Task: estimate the r²SCAN result for MgZnSe2 in P-4m2.
Answer: Frohlich mass (hole) 0.98 m_e and Frohlich mass (electron) 0.17 m_e